With LDA, we obtain for ZnMg2O3 [P-3m1] (+0.8% uniaxial strain along [1-100]) (remark: doubtful) an orientationally averaged effective hole mass (harmonic average) of 1.197 mₑ.

Calculations on InAgNa2F6 [Fm-3m] with MACE-MPA-0+D3(BJ) (machine-learned potential) yield an atomic volume of 18 A^3/atom.

Calculations on Sn4Co7 [P-6m2] with r2SCAN yield a total magnetic moment per atom of 0.8 μB per atom.

With optB88-vdW, we obtain for wurtzite SiGe [P63mc] a Voigt–Reuss–Hill shear modulus of 55.83 GPa, a Young's modulus (Voigt–Reuss–Hill average) of 133.7 GPa, a second-order elastic constant C11 of 157.6 GPa, a second-order elastic constant C12 of 39.12 GPa and a second-order elastic constant C13 of 22.03 GPa.

With PET-OMat-S (machine-learned potential), we obtain for Cd2SnGeAs4 [P1] a Voigt–Reuss–Hill shear modulus of 18.95 GPa, a Young's modulus (Voigt–Reuss–Hill average) of 49.96 GPa, a maximum phonon frequency at Γ (simulation cell) of 238.2 1/cm, an energy difference ΔE with respect to the I-4 ordered configuration of 43.69 meV atom⁻¹, a VRH Poisson's ratio of 0.318 and a vL (polycrystal) of 3.678 km s⁻¹.

Calculations on NbHfN2 [C2/m] with PET-MAD-S 1.6 (machine-learned potential) yield an enthalpy of formation of -1.6 eV/atom.

Calculations on NaAsSeTe [P3m1] with PBEsol yield an a-axis length of 4.613 angstrom, a c-axis lattice parameter of 7.164 angstrom, a calculated density of 3.830 g/cm³ and a ⟨dNN⟩ of 2.651 angstrom.

With PBE, we obtain for Ni7Pt2Fe2Mn [Pmmm] (+1% uniaxial strain along [001]) a total magnetic moment per atom of 1.2 μB per atom.

Calculations on HfTi3O8 [P2/m] (-1.5% biaxial strain in the (100) plane) with LDA yield a computed smallest valence-to-conduction band gap at the same k-point of 2.096 eV.

With PBE, we obtain for a free-standing 2D crystal of WNbS2Se2 an a-axis length of 3.329 angstrom, a b of 6.015 angstrom, a ⟨dNN⟩ of 2.488 angstrom, a thickness between the outermost atoms of 3.519 angstrom, a minimum distance from S to its nearest neighbors of 2.399 angstrom and a largest S–ligand distance in the first coordination shell of 2.534 angstrom.

Calculations on NbGaSr2O6 [P4/mmm] with SevenNet-l3i5 (machine-learned potential) yield a minimum optical phonon frequency ω_min at the Γ point (imaginary modes negative) of -89.12 1/cm.

Calculations on CaF2-type nickel disilicide with LDA yield a minimum optical phonon frequency ω_min at the Γ point (imaginary modes negative) of 315.6 1/cm.

In the lab, AlN (F-43m) shows a band gap of 5.34 eV (zincblende). With GW (G0W0@PBE), we obtain for AlN [F-43m] a computed bandgap energy of 4.8 eV.

In the lab, unstrained SiC (2H, P63mc) shows a band gap of 3.2 eV. With SCAN, we obtain for wurtzite silicon carbide (+1.5% shear strain between [1-100] and [0001]) a computed bandgap energy of 2.6 eV.

Calculations on ZrHf2Y [Pmm2] (+3.6% uniaxial strain along [001]) with revPBE yield a computed bandgap energy of 0.0 eV.

Calculations on AlGa2P3 [P3m1] (+2.4% uniaxial strain along [1-100], other dimensions held) with PBE yield an energy relative to the unstrained structure of 5.687 meV atom⁻¹ and a tension-positive uniaxial stress of 3.525 GPa.